First-principles data

Crystal & Symmetry & System & Functional & Remark & Result \\
\hline
Al3Sc & Pm-3m & C interstitial (C_i) & r2SCAN + defect scattering theory & not checked against measurements & dilute-limit defect resistivity per at.% 14.0 μΩ cm per at.% \\
non-crystalline Si3N4 with 4.3 surface NH2 and 4.3 surface NH per square nanometer & - & (benzene)(1,3-cyclohexadiene)ruthenium adsorbed, 1.16 nm² cell, gas at 10 Pa & transition-state theory on rev-vdW-DF2//r2SCAN+rVV10 & not checked against measurements; one patch of a glass that a learned potential made; the slab has a lower form & log₁₀ of the equilibrium fractional surface coverage of the undissociated molecule at 250 °C, reactions excluded -7.3 \\
Pca2₁ Hf0.5Zr0.5O2 with 12.5% Y on cation sites, compensated by vacancies on 3.12% of O sites & - & (001) film at 0% biaxial strain, one quasi-random Hf14Zr14Y4O62 cell, single domain, axis 1 the long one and 3 along the polarization as counted from fluorite & r2SCAN & not checked against measurements & e33 piezoelectric coefficient -0.61 C m⁻²; e31 piezoelectric coefficient -0.33 C m⁻²; e32 piezoelectric coefficient -1.08 C m⁻²; e15 piezoelectric coefficient 0.13 C m⁻²; e24 piezoelectric coefficient 0.67 C m⁻² \\
GaP & - & O–Zn complex (O_P–Zn_Ga), charge 0, C3v symmetry, local vibrational mode: the highest of 2, 2-fold degenerate & RPBE at r2SCAN's lattice & may lie within the host's longitudinal optical band & ω_harm (64-site cell, 1 k-point) 401 cm^-1 \\
the gas-phase dissociation Ir(CO)(CNMe)⁻ → Ir(CO)⁻ + CNMe & - & CNMe: methyl isocyanide & ωB97M-V//ωB97X-D3(BJ) & not checked against measurements; unsure, as CCSD(T) disagrees; includes a large, rough spin-orbit shift & ΔE_diss(0 K) 2.43 eV \\
Si3Ti5 & P63/mcm & Ru diffusion via vacancies, on Ti's site, paired with a vacancy of Ti & optB86b-vdW on r2SCAN geometries & not checked against measurements & solute–vacancy binding energy (positive = attractive) 0.13 eV \\
reaction SeO2(OH)(g) → SeO2(g) + OH(g) & - & - & r2SCAN-D4//ωB97X-D3(BJ) & not checked against measurements & ΔE_diss(0 K) 1.21 eV \\
c-In2O3 & - & H interstitial (H_i), charge +1, no free-carrier scattering, 1e20 defects/cm³ & PBEsol (partly with r2SCAN force constants) + T-matrix and Boltzmann transport & the same calculation in r2SCAN missed its lab check on dopants that give free carriers; the defect's scattering is probably a little low & loss of lattice thermal conductivity (LTC) at 300 K 5.2 %; defect-induced thermal resistivity at 300 K 4.3 m K/kW \\
cleavage of hydrogen from surface-bound CHOH, with HCO and H both staying adsorbed, on tetragonal MoSi2(112) terminated by silicon & - & - & rev-vdW-DF2 & not checked against measurements; the surface itself rearranges & reaction energy with each species adsorbed separately -0.58 eV \\
TaCl5 + HN(CH3)2 → Ta(N(CH3)2)Cl4 + HCl (protonolysis, gas phase) & - & - & transition-state theory with Eckart tunneling on ωB97M-V//ωB97X-D3(BJ) & this method missed its lab check on rates; the pair may be trapped as a complex & log10 of the bimolecular rate constant in cm³/(molecule·s) at 100 °C (high-pressure limit) -19.6; log10 of the bimolecular rate constant in cm³/(molecule·s) at 200 °C (high-pressure limit) -18.5; log10 of the bimolecular rate constant in cm³/(molecule·s) at 300 °C (high-pressure limit) -17.7; log10 of the bimolecular rate constant in cm³/(molecule·s) at 400 °C (high-pressure limit) -17.1 \\
the reaction cyclo[CCHCHCHCH]* → CHCHCHCHC* on Rh(111) & - & - & harmonic transition-state theory on RPBE//rev-vdW-DF2 & - & base-10 logarithm of the forward reaction rate constant in s⁻¹ at 200 °C 3.9; base-10 logarithm of the forward reaction rate constant in s⁻¹ at 300 °C 5.4; base-10 logarithm of the forward reaction rate constant in s⁻¹ at 400 °C 6.6; common logarithm of the rate constant of the back reaction in s⁻¹ at 300 °C 1.2 \\
gas-phase ion-pair formation e⁻ + Rh(NH2)(chd) → Rh(NH2)⁻ + chd⁺ + e⁻ & - & chd: 1,3-cyclohexadiene & r2SCAN-D4//ωB97X-D3(BJ) & not checked against measurements; the double hybrid and the other functionals disagree & minimum energy thermochemically required for the reaction at 0 K 10.12 eV \\
gaseous WMe5⁻ & - & triplet, anion of: pentamethyltungsten & B2GP-PLYP-D3(BJ)//ωB97X-D3(BJ) & the singlet is spin-contaminated, so the true gap is probably about twice this & singlet–triplet splitting ΔEST (singlet minus triplet, no ZPE) 0.37 eV \\
bare Ir(111) & - & reaction RuO4 → RuO3* + O*, 1.02 nm² cell & r2SCAN+rVV10 & not checked against measurements & reaction energy to the adsorbed products, relative to the separated reactants -3.47 eV \\
free-standing ZrO2(111) (cubic P-43m parent phase, thickness of 5 cation layers) & - & in-plane lattice relaxed, with areas as cut, bare, held to its symmetry & r2SCAN+rVV10 & this method missed its lab check; keeps its phase only while its symmetry is held & percent change in the distance between cation planes 1 and 2 with respect to the bulk (counting from the side with the higher vacuum level) 1.5 %; percent change in the distance between cation planes 2 and 3 with respect to the bulk (counting from the side with the higher vacuum level) 3.5 %; percent change in the distance between cation planes 3 and 4 with respect to the bulk (counting from the side with the higher vacuum level) 3.5 %; percent change in the distance between cation planes 4 and 5 with respect to the bulk (counting from the side with the higher vacuum level) 1.8 % \\
dissociation of adsorbed AlH(N(CH3)3) into adsorbed AlH and adsorbed N(CH3)3 on Al-terminated Al3Ta(110) & - & - & rev-vdW-DF2 & this method puts whole depositions too far uphill & reaction energy with each species adsorbed separately 0.12 eV \\
W & Im-3m & Co diffusion via vacancies, on W's site, paired with a vacancy of W & r2SCAN & not checked against measurements & Em (3D) 1.84 eV; highest saddle-point energy for solute jumps, relative to the most stable solute–vacancy pair 0.87 eV; solute–vacancy binding energy (positive = attractive) 0.14 eV \\
non-crystalline HfO2 layer over a non-crystalline InGaZnO4 underlayer & - & O atom (bonded to 3 Hf at 2.09 to 2.11 Å; 2.2 Å into the amorphous HfO2 from the interface) in a stack & HSE06 ΔSCF & atoms' shifts narrowly missed their lab check; one small model of the interface; the band offset between the layers probably has the wrong sign & O 1s BE shift (reference: mean peak position inside the amorphous InGaZnO4 film) -0.90 eV \\
AlCl3 adsorbed on H-terminated Si(111), with one H on each top Si atom & - & coverage 0.87 per nm², intact & r2SCAN+rVV10 & - & shortest interfacial Al-H bond, adsorbate Al to substrate H 1.83 Å; maximum adsorption-induced Al–Cl bond length change 0.026 Å \\
the gas-phase dissociation InMe2(acac)⁺ → InMe2⁺ + acac & - & acac: acetylacetonato & ωB97M-V//ωB97X-D3(BJ) & not checked against measurements & ΔE_diss(0 K) 2.06 eV \\
amorphous multicomponent oxide with In, Ga and Zn cations in a mole ratio of 1:3:2 & - & O atom (neighbours Ga at 1.81 Å (which has 4 O), Zn at 1.96 Å (4 O), In at 2.11 Å (5 O)), defect-free, quenched sample 2 & r2SCAN ΔSCF & not checked against measurements; a learned potential made the glass & O 1s core-level binding energy shift relative to the O average in the defect-free film -0.82 eV \\
fluorine interstitial in the subsurface region of NiSi2(111) (Si-terminated) & - & 2.0 F atoms/nm², most stable site up to 2.58 Å deep & rev-vdW-DF2 & - & wavenumber ν̃ of the lowest of three localised fluorine vibrations in a static lattice 242 cm^-1; middle of the three vibrational frequencies of F (host atoms fixed) 262 cm^-1; highest of the three vibrational frequencies of F (host atoms fixed) 385 cm^-1 \\
adsorbed AlCl on Mo(321) & - & - & optB88-vdW//rev-vdW-DF2 & the same calculation in rev-vdW-DF2 missed its lab check on binding energies & adsorption free energy in the harmonic approximation at 200 °C and 10 Pa -2.26 eV; adsorption free energy in the harmonic approximation at 300 °C and 10 Pa -2.02 eV; adsorption free energy in the harmonic approximation at 400 °C and 10 Pa -1.78 eV \\
Si-doped polar orthorhombic Hf0.5Zr0.5O2 (Pca2₁) with Si on 6.25% of cation sites & - & (001) film at -3% biaxial strain, one quasi-random Hf15Zr15Si2O64 cell, lowest unconstrained path found for polarization reversal in 32 formula units & LDA & not checked against measurements & energy barrier for polarization reversal 19.3 meV per formula unit \\
fluorinated α-Al2O3(0001) with 10.2 F/nm² & - & ligand transfer F* + SiCl4 → Cl* + SiFCl3, which hands Cl to a top Al atom (originally bonded to 2 O and 2 F), 1.37 nm² cell & r2SCAN+rVV10 & not checked against measurements; the starting site has a lower form & adsorption energy before reaction (negative if bound) -0.39 eV; ΔEr from isolated reactants to desorbed products -0.34 eV; ΔE from separated reactants to adsorbed products, prior to desorption -0.87 eV; desorption energy of the product molecule 0.53 eV \\
hydroxylated (0001) surface of wurtzite ZnO with 5.6 bridging OH groups per nm² & - & surface Zn atom (bonded to 3 O, and to O of the adsorbate; 1.2 Å below the adsorbate-free surface's top heavy atom) beside the adsorbed product of the step O-ZnEt* + H2O → O-Zn(OH)* + C2H6 (earlier: ZnEt2 binds at O-H and loses Et as C2H6), coverage 0.92 per nm² & r2SCAN on r2SCAN+rVV10 geometries & the slab has an unscreened polarization field; the product may have lower forms & Zn Bader charge (ground state) 1.32 e; Bader charge on Zn in the core-hole state, including the charge of the hole 1.90 e \\
gas-phase dissociation ScMe2 → ScMe + CH3 & - & - & B2GP-PLYP-D3(BJ)//ωB97X-D3(BJ) & not checked against measurements & ΔE_diss(0 K) 2.56 eV \\
tetragonal PbTiO3 & P4mm & Ta on Ti's site & DD-RSH-CAM & spin-orbit coupling matters here, and is left out; less sure for a partly filled d or f shell; this method missed its lab check & (+1/0) donor level above the valence band 2.79 eV; (+1/0) donor level below the conduction band 1.09 eV \\
low-density amorphous InGaZnO4 (5.24 g/cm³) & - & H atom (nearest O at 0.967 and 2.61 Å; its O has Zn at 1.95 Å (which has 3 O), Zn at 2.07 Å (4 O), In at 2.58 Å (5 O)) at an O vacancy holding two H (charge +1; as one H on metal and a hydroxyl; the missing O was bonded to 1 In, 1 Ga and 1 Zn; nearest metals Ga at 1.7 Å, Zn at 2.0 Å, Zn at 2.9 Å, In at 3.0 Å and In at 3.6 Å) & HSE06 on r2SCAN geometries & not checked against measurements; a learned potential made the glass & isotropic hyperfine constant A_iso of ¹H -0.1 MHz; smallest-magnitude eigenvalue of the ¹H hyperfine matrix 0.1 MHz; ¹H hyperfine interaction along the principal axis of second-strongest coupling 0.8 MHz; ¹H A-tensor principal value (largest by absolute value) -1.0 MHz \\
the gas-phase reaction WOCl4 + SiH4 → W(O)HCl3 + SiH3Cl & - & - & PBE0-D3(BJ) & not checked against measurements & heat of reaction at 298 K (ΔH, negative if exothermic) -8.0 kJ mol⁻¹; reaction entropy at 298 K and 1 bar 32 J/(mol K) \\
w-ZnO:Mg with Mg at 50% of cation sites & - & (0001) film at +2% biaxial strain, one quasi-random Zn24Mg24O48 cell & r2SCAN & not checked against measurements & thickness-mode electromechanical coupling coefficient kt² 28.2 % \\
bimolecular oxidative-addition reaction between RhCl(PF3)(g) and NH3(g) producing RhH(NH2)Cl(PF3)(g) & - & - & r2SCAN-D4//ωB97X-D3(BJ) & the same calculation in ωB97M-V missed its lab check on transition metals' reaction enthalpies; a species has a lower, rearranged form & heat of reaction ΔH at 298 K -76.2 kJ mol⁻¹ \\